{"compound": "CaGa₁₀O₁₆", "space_group": "R3m, rhombohedral", "method": "Boltzmann equation in r2SCAN", "share of the lattice thermal conductivity that is tunnelling between modes at 300 K by the Boltzmann equation in r2SCAN [%]": 18.08, "ratio of the best direction's lattice thermal conductivity to the worst's at 300 K by the Boltzmann equation in r2SCAN": 1.36, "lattice thermal conductivity in its worst direction at 300 K by the Boltzmann equation in r2SCAN [W/(m K)]": 3.91, "mean width of the phonons, as a share of their frequency, at 300 K by the Boltzmann equation in r2SCAN [%]": 2.72, "mean lattice thermal conductivity at 300 K by the Boltzmann equation in r2SCAN [W/(m K)]": 4.38, "mean lattice thermal conductivity in r2SCAN at 300 K in grains of 20 nm [W/(m K)]": 2.07}
{"compound": "AgIn₃P₂Se₂", "space_group": "P-4m2, tetragonal", "method": "Boltzmann equation in r2SCAN+rVV10", "share of the lattice thermal conductivity that is tunnelling between modes at 300 K by the Boltzmann equation in r2SCAN [%]": 5.47, "ratio of the best direction's lattice thermal conductivity to the worst's at 300 K by the Boltzmann equation in r2SCAN": 3.24, "lattice thermal conductivity in its worst direction at 300 K by the Boltzmann equation in r2SCAN [W/(m K)]": 0.65, "mean width of the phonons, as a share of their frequency, at 300 K by the Boltzmann equation in r2SCAN [%]": 3.74, "mean lattice thermal conductivity in r2SCAN with dispersion forces at 300 K [W/(m K)]": 1.63}
{"compound": "CaGa2GeN4", "space_group": "I-42m", "method": "Boltzmann equation in r2SCAN", "share of the lattice thermal conductivity that is tunnelling between modes at 300 K by the Boltzmann equation in r2SCAN [%]": 0.76, "ratio of the best direction's lattice thermal conductivity to the worst's at 300 K by the Boltzmann equation in r2SCAN": 1.19, "lattice thermal conductivity in its worst direction at 300 K by the Boltzmann equation in r2SCAN [W/(m K)]": 23.12, "mean width of the phonons, as a share of their frequency, at 300 K by the Boltzmann equation in r2SCAN [%]": 0.87, "mean lattice thermal conductivity in r2SCAN at 300 K [W/(m K)]": 26.1}
{"compound": "Zn₂Si₂SbAs₃", "space_group": "C2, monoclinic", "method": "Boltzmann equation in r2SCAN", "share of the lattice thermal conductivity that is tunnelling between modes at 300 K by the Boltzmann equation in r2SCAN [%]": 0.41, "ratio of the best direction's lattice thermal conductivity to the worst's at 300 K by the Boltzmann equation in r2SCAN": 1.10, "lattice thermal conductivity in its worst direction at 300 K by the Boltzmann equation in r2SCAN [W/(m K)]": 15.81, "mean width of the phonons, as a share of their frequency, at 300 K by the Boltzmann equation in r2SCAN [%]": 0.53, "mean lattice thermal conductivity in r2SCAN at 300 K [W/(m K)]": 16.5}
{"compound": "Hg₂ZnS₃", "space_group": "Cmc2₁, orthorhombic", "method": "Boltzmann equation in r2SCAN+rVV10", "share of the lattice thermal conductivity that is tunnelling between modes at 300 K by the Boltzmann equation in r2SCAN [%]": 17.66, "ratio of the best direction's lattice thermal conductivity to the worst's at 300 K by the Boltzmann equation in r2SCAN": 1.57, "lattice thermal conductivity in r2SCAN with dispersion forces at 300 K in the worst direction [W/(m K)]": 0.561, "mean width of the phonons, as a share of their frequency, at 300 K by the Boltzmann equation in r2SCAN [%]": 5.04, "mean lattice thermal conductivity at 300 K by the Boltzmann equation in r2SCAN [W/(m K)]": 0.68}
{"compound": "zinc-blende BePo", "method": "Boltzmann equation in r2SCAN", "share of the lattice thermal conductivity that is tunnelling between modes at 300 K by the Boltzmann equation in r2SCAN [%]": 0.26, "ratio of the best direction's lattice thermal conductivity to the worst's at 300 K by the Boltzmann equation in r2SCAN": 1.00, "lattice thermal conductivity in its worst direction at 300 K by the Boltzmann equation in r2SCAN [W/(m K)]": 49.22, "mean width of the phonons, as a share of their frequency, at 300 K by the Boltzmann equation in r2SCAN [%]": 0.61, "mean lattice thermal conductivity in r2SCAN at 300 K [W/(m K)]": 49.2}
{"compound": "ordered CdTe₀.₈S₀.₂", "space_group": "R3m, rhombohedral", "method": "Boltzmann equation in r2SCAN+rVV10", "share of the lattice thermal conductivity that is tunnelling between modes at 300 K by the Boltzmann equation in r2SCAN [%]": 4.00, "ratio of the best direction's lattice thermal conductivity to the worst's at 300 K by the Boltzmann equation in r2SCAN": 1.25, "lattice thermal conductivity in its worst direction at 300 K by the Boltzmann equation in r2SCAN [W/(m K)]": 2.62, "mean width of the phonons, as a share of their frequency, at 300 K by the Boltzmann equation in r2SCAN [%]": 3.00, "mean lattice thermal conductivity at 300 K by the Boltzmann equation in r2SCAN [W/(m K)]": 3.05}
{"compound": "Gd₃AlO₆", "space_group": "Cmc2₁, orthorhombic", "method": "Boltzmann equation in r2SCAN", "share of the lattice thermal conductivity that is tunnelling between modes at 300 K by the Boltzmann equation in r2SCAN [%]": 7.61, "mean width of the phonons, as a share of their frequency, in r2SCAN at 300 K [%]": 2.0}
{"compound": "Ba₂CrNbO₆", "space_group": "P6₃/mmc, hexagonal", "method": "Boltzmann equation in r2SCAN", "share of the lattice thermal conductivity that is tunnelling between modes at 300 K by the Boltzmann equation in r2SCAN [%]": 9.59, "mean width of the phonons, as a share of their frequency, in r2SCAN at 300 K [%]": 1.6}
{"compound": "SrAl₄O₇", "space_group": "C2/c, monoclinic", "method": "Boltzmann equation in r2SCAN", "share of the lattice thermal conductivity that is tunnelling between modes at 300 K by the Boltzmann equation in r2SCAN [%]": 6.67, "ratio of the best direction's lattice thermal conductivity to the worst's at 300 K by the Boltzmann equation in r2SCAN": 1.56, "lattice thermal conductivity in its worst direction at 300 K by the Boltzmann equation in r2SCAN [W/(m K)]": 7.04, "mean width of the phonons, as a share of their frequency, at 300 K by the Boltzmann equation in r2SCAN [%]": 1.14, "mean lattice thermal conductivity in r2SCAN at 300 K [W/(m K)]": 8.37}
{"compound": "Cu₂Ga₂Te₃S", "space_group": "C2, monoclinic", "method": "Boltzmann equation in r2SCAN+rVV10", "share of the lattice thermal conductivity that is tunnelling between modes at 300 K by the Boltzmann equation in r2SCAN [%]": 0.76, "ratio of the best direction's lattice thermal conductivity to the worst's at 300 K by the Boltzmann equation in r2SCAN": 1.07, "lattice thermal conductivity in its worst direction at 300 K by the Boltzmann equation in r2SCAN [W/(m K)]": 7.83, "mean width of the phonons, as a share of their frequency, at 300 K by the Boltzmann equation in r2SCAN [%]": 1.29, "mean lattice thermal conductivity at 300 K by the Boltzmann equation in r2SCAN [W/(m K)]": 8.10}
{"compound": "ordered Cd₀.₈Zn₀.₂Te", "space_group": "R3m, rhombohedral", "method": "Boltzmann equation in r2SCAN", "share of the lattice thermal conductivity that is tunnelling between modes at 300 K by the Boltzmann equation in r2SCAN [%]": 2.88, "ratio of the best direction's lattice thermal conductivity to the worst's at 300 K by the Boltzmann equation in r2SCAN": 1.07, "lattice thermal conductivity in its worst direction at 300 K by the Boltzmann equation in r2SCAN [W/(m K)]": 3.63, "mean width of the phonons, as a share of their frequency, at 300 K by the Boltzmann equation in r2SCAN [%]": 2.35, "mean lattice thermal conductivity in r2SCAN at 300 K [W/(m K)]": 3.79}
{"compound": "BiScO₃", "space_group": "R3c, rhombohedral", "method": "Boltzmann equation in r2SCAN", "share of the lattice thermal conductivity that is tunnelling between modes at 300 K by the Boltzmann equation in r2SCAN [%]": 14.92, "ratio of the best direction's lattice thermal conductivity to the worst's at 300 K by the Boltzmann equation in r2SCAN": 1.07, "lattice thermal conductivity in its worst direction at 300 K by the Boltzmann equation in r2SCAN [W/(m K)]": 3.28, "mean width of the phonons, as a share of their frequency, at 300 K by the Boltzmann equation in r2SCAN [%]": 4.48, "mean lattice thermal conductivity in r2SCAN at 300 K [W/(m K)]": 3.36}
{"compound": "Mg2CdZn2Te5", "space_group": "I-4m2", "method": "Boltzmann equation in r2SCAN+rVV10", "share of the lattice thermal conductivity that is tunnelling between modes at 300 K by the Boltzmann equation in r2SCAN [%]": 2.10, "ratio of the best direction's lattice thermal conductivity to the worst's at 300 K by the Boltzmann equation in r2SCAN": 1.71, "lattice thermal conductivity in its worst direction at 300 K by the Boltzmann equation in r2SCAN [W/(m K)]": 3.79, "mean width of the phonons, as a share of their frequency, at 300 K by the Boltzmann equation in r2SCAN [%]": 1.22, "mean lattice thermal conductivity at 300 K by the Boltzmann equation in r2SCAN [W/(m K)]": 5.57}
{"compound": "Ca₃Ga₄O₉", "space_group": "Cmm2, orthorhombic", "method": "Boltzmann equation in r2SCAN", "share of the lattice thermal conductivity that is tunnelling between modes at 300 K by the Boltzmann equation in r2SCAN [%]": 35.89, "mean width of the phonons, as a share of their frequency, at 300 K by the Boltzmann equation in r2SCAN [%]": 3.08}
{"compound": "SrCa₂O₃", "space_group": "P-3m1, trigonal", "method": "Boltzmann equation in r2SCAN", "share of the lattice thermal conductivity that is tunnelling between modes at 300 K by the Boltzmann equation in r2SCAN [%]": 2.78, "ratio of the best direction's lattice thermal conductivity to the worst's at 300 K by the Boltzmann equation in r2SCAN": 1.15, "lattice thermal conductivity in its worst direction at 300 K by the Boltzmann equation in r2SCAN [W/(m K)]": 8.27, "mean width of the phonons, as a share of their frequency, at 300 K by the Boltzmann equation in r2SCAN [%]": 2.12, "mean lattice thermal conductivity at 300 K by the Boltzmann equation in r2SCAN [W/(m K)]": 9.10, "mean lattice thermal conductivity in r2SCAN at 300 K in grains of 20 nm [W/(m K)]": 4.13}
{"compound": "Sr₂HfO₄", "space_group": "Pbam, orthorhombic", "method": "Boltzmann equation in r2SCAN", "share of the lattice thermal conductivity that is tunnelling between modes at 300 K by the Boltzmann equation in r2SCAN [%]": 5.01, "ratio of the best direction's lattice thermal conductivity to the worst's at 300 K by the Boltzmann equation in r2SCAN": 2.01, "lattice thermal conductivity in r2SCAN at 300 K in the worst direction [W/(m K)]": 5.22, "mean width of the phonons, as a share of their frequency, at 300 K by the Boltzmann equation in r2SCAN [%]": 2.69, "mean lattice thermal conductivity at 300 K by the Boltzmann equation in r2SCAN [W/(m K)]": 7.05}
{"compound": "CuZn₂AlTe₄", "space_group": "I-42m, tetragonal", "method": "Boltzmann equation in r2SCAN", "share of the lattice thermal conductivity that is tunnelling between modes at 300 K by the Boltzmann equation in r2SCAN [%]": 0.90, "ratio of the best direction's lattice thermal conductivity to the worst's at 300 K by the Boltzmann equation in r2SCAN": 1.01, "lattice thermal conductivity in its worst direction at 300 K by the Boltzmann equation in r2SCAN [W/(m K)]": 11.22, "mean width of the phonons, as a share of their frequency, at 300 K by the Boltzmann equation in r2SCAN [%]": 1.03, "mean lattice thermal conductivity at 300 K by the Boltzmann equation in r2SCAN [W/(m K)]": 11.30}
{"compound": "Cu₂In₂TeS₃", "space_group": "C2, monoclinic", "method": "Boltzmann equation in r2SCAN", "share of the lattice thermal conductivity that is tunnelling between modes at 300 K by the Boltzmann equation in r2SCAN [%]": 1.44, "ratio of the best direction's lattice thermal conductivity to the worst's at 300 K by the Boltzmann equation in r2SCAN": 1.08, "lattice thermal conductivity in its worst direction at 300 K by the Boltzmann equation in r2SCAN [W/(m K)]": 6.25, "mean width of the phonons, as a share of their frequency, at 300 K by the Boltzmann equation in r2SCAN [%]": 2.50, "mean lattice thermal conductivity in r2SCAN at 300 K [W/(m K)]": 6.52}
{"compound": "NbI₂Cl₂", "space_group": "Immm, orthorhombic", "method": "Boltzmann equation in r2SCAN+rVV10", "share of the lattice thermal conductivity that is tunnelling between modes at 300 K by the Boltzmann equation in r2SCAN [%]": 3.54, "ratio of the best direction's lattice thermal conductivity to the worst's at 300 K by the Boltzmann equation in r2SCAN": 5.10, "lattice thermal conductivity in its worst direction at 300 K by the Boltzmann equation in r2SCAN [W/(m K)]": 0.83, "mean width of the phonons, as a share of their frequency, at 300 K by the Boltzmann equation in r2SCAN [%]": 1.89, "mean lattice thermal conductivity in r2SCAN with dispersion forces at 300 K [W/(m K)]": 2.01}
{"compound": "Ga₂AlN₃", "space_group": "Imm2, orthorhombic", "method": "Boltzmann equation in r2SCAN", "share of the lattice thermal conductivity that is tunnelling between modes at 300 K by the Boltzmann equation in r2SCAN [%]": 0.07, "ratio of the best direction's lattice thermal conductivity to the worst's at 300 K by the Boltzmann equation in r2SCAN": 1.31, "lattice thermal conductivity in its worst direction at 300 K by the Boltzmann equation in r2SCAN [W/(m K)]": 114.26, "mean width of the phonons, as a share of their frequency, at 300 K by the Boltzmann equation in r2SCAN [%]": 0.33, "mean lattice thermal conductivity in r2SCAN at 300 K [W/(m K)]": 127.03}
{"compound": "antiperovskite Er₃TlC", "method": "Boltzmann equation in r2SCAN", "share of the lattice thermal conductivity that is tunnelling between modes at 300 K by the Boltzmann equation in r2SCAN [%]": 3.88, "mean width of the phonons, as a share of their frequency, at 300 K by the Boltzmann equation in r2SCAN [%]": 1.74}
{"compound": "Ga3AlN4", "space_group": "Pm", "method": "Boltzmann equation in r2SCAN", "share of the lattice thermal conductivity that is tunnelling between modes at 300 K by the Boltzmann equation in r2SCAN [%]": 0.00, "ratio of the best direction's lattice thermal conductivity to the worst's at 300 K by the Boltzmann equation in r2SCAN": 1.30, "lattice thermal conductivity in its worst direction at 300 K by the Boltzmann equation in r2SCAN [W/(m K)]": 126.53, "mean width of the phonons, as a share of their frequency, at 300 K by the Boltzmann equation in r2SCAN [%]": 0.30, "mean lattice thermal conductivity in r2SCAN at 300 K [W/(m K)]": 141.0}
{"compound": "Sr₂Sc₂Ge₂O", "space_group": "I4/mmm, tetragonal", "method": "Boltzmann equation in r2SCAN", "share of the lattice thermal conductivity that is tunnelling between modes at 300 K by the Boltzmann equation in r2SCAN [%]": 2.05, "mean width of the phonons, as a share of their frequency, at 300 K by the Boltzmann equation in r2SCAN [%]": 1.18}
{"compound": "Mg2Ge3O8", "space_group": "C2/m", "method": "Boltzmann equation in r2SCAN", "share of the lattice thermal conductivity that is tunnelling between modes at 300 K by the Boltzmann equation in r2SCAN [%]": 2.52, "ratio of the best direction's lattice thermal conductivity to the worst's at 300 K by the Boltzmann equation in r2SCAN": 1.72, "lattice thermal conductivity in r2SCAN at 300 K in the worst direction [W/(m K)]": 14.3, "mean width of the phonons, as a share of their frequency, at 300 K by the Boltzmann equation in r2SCAN [%]": 1.39, "mean lattice thermal conductivity at 300 K by the Boltzmann equation in r2SCAN [W/(m K)]": 19.14}
{"compound": "SrGa₂Te₄", "space_group": "Cccm, orthorhombic", "method": "Boltzmann equation in r2SCAN+rVV10", "share of the lattice thermal conductivity that is tunnelling between modes at 300 K by the Boltzmann equation in r2SCAN [%]": 4.49, "ratio of the best direction's lattice thermal conductivity to the worst's at 300 K by the Boltzmann equation in r2SCAN": 1.90, "lattice thermal conductivity in its worst direction at 300 K by the Boltzmann equation in r2SCAN [W/(m K)]": 1.43, "mean width of the phonons, as a share of their frequency, at 300 K by the Boltzmann equation in r2SCAN [%]": 1.40, "mean lattice thermal conductivity at 300 K by the Boltzmann equation in r2SCAN [W/(m K)]": 1.86, "mean lattice thermal conductivity in r2SCAN with dispersion forces at 300 K in grains of 20 nm [W/(m K)]": 0.870}
{"compound": "AgCuCdGeSe₄", "space_group": "I-4, tetragonal", "method": "Boltzmann equation in r2SCAN", "share of the lattice thermal conductivity that is tunnelling between modes at 300 K by the Boltzmann equation in r2SCAN [%]": 8.82, "ratio of the best direction's lattice thermal conductivity to the worst's at 300 K by the Boltzmann equation in r2SCAN": 1.15, "lattice thermal conductivity in its worst direction at 300 K by the Boltzmann equation in r2SCAN [W/(m K)]": 1.14, "mean width of the phonons, as a share of their frequency, at 300 K by the Boltzmann equation in r2SCAN [%]": 4.65, "mean lattice thermal conductivity at 300 K by the Boltzmann equation in r2SCAN [W/(m K)]": 1.25}
{"compound": "Ge4Se3S", "space_group": "P-1", "method": "Boltzmann equation in r2SCAN+D4", "share of the lattice thermal conductivity that is tunnelling between modes at 300 K by the Boltzmann equation in r2SCAN [%]": 3.00, "mean lattice thermal conductivity at 300 K by the Boltzmann equation in r2SCAN [W/(m K)]": 3.88, "mean width of the phonons, as a share of their frequency, in r2SCAN with dispersion forces at 300 K [%]": 1.0, "lattice thermal conductivity in its worst direction at 300 K by the Boltzmann equation in r2SCAN [W/(m K)]": 1.37, "ratio of the lattice thermal conductivity in r2SCAN with dispersion forces at 300 K in the best direction to that in the worst": 5.1}
{"compound": "SrCaSn", "space_group": "Pnma", "method": "Boltzmann equation in r2SCAN+rVV10", "share of the lattice thermal conductivity that is tunnelling between modes at 300 K by the Boltzmann equation in r2SCAN [%]": 4.97, "ratio of the best direction's lattice thermal conductivity to the worst's at 300 K by the Boltzmann equation in r2SCAN": 1.23, "lattice thermal conductivity in its worst direction at 300 K by the Boltzmann equation in r2SCAN [W/(m K)]": 1.98, "mean width of the phonons, as a share of their frequency, in r2SCAN with dispersion forces at 300 K [%]": 1.3, "mean lattice thermal conductivity at 300 K by the Boltzmann equation in r2SCAN [W/(m K)]": 2.17}
{"compound": "Cd₂AsBr", "space_group": "I-42d, tetragonal", "method": "Boltzmann equation in r2SCAN+rVV10", "share of the lattice thermal conductivity that is tunnelling between modes at 300 K by the Boltzmann equation in r2SCAN [%]": 18.00, "ratio of the best direction's lattice thermal conductivity to the worst's at 300 K by the Boltzmann equation in r2SCAN": 1.05, "lattice thermal conductivity in its worst direction at 300 K by the Boltzmann equation in r2SCAN [W/(m K)]": 0.68, "mean width of the phonons, as a share of their frequency, at 300 K by the Boltzmann equation in r2SCAN [%]": 7.90, "mean lattice thermal conductivity in r2SCAN with dispersion forces at 300 K [W/(m K)]": 0.70}
{"compound": "SrMn₄O₈", "space_group": "C2/m, monoclinic", "method": "Boltzmann equation in r2SCAN", "share of the lattice thermal conductivity that is tunnelling between modes at 300 K by the Boltzmann equation in r2SCAN [%]": 4.05, "mean width of the phonons, as a share of their frequency, at 300 K by the Boltzmann equation in r2SCAN [%]": 1.37}
{"compound": "kawazulite (Bi₂Te₂Se)", "method": "Boltzmann equation in r2SCAN+rVV10", "share of the lattice thermal conductivity that is tunnelling between modes at 300 K by the Boltzmann equation in r2SCAN [%]": 5.76, "ratio of the best direction's lattice thermal conductivity to the worst's at 300 K by the Boltzmann equation in r2SCAN": 3.39, "lattice thermal conductivity in its worst direction at 300 K by the Boltzmann equation in r2SCAN [W/(m K)]": 0.72, "mean width of the phonons, as a share of their frequency, at 300 K by the Boltzmann equation in r2SCAN [%]": 3.09, "mean lattice thermal conductivity at 300 K by the Boltzmann equation in r2SCAN [W/(m K)]": 1.87, "expt.": "thermal conductivity 1.56 W/(m K) (conductivity 0.85e4 S/m)"}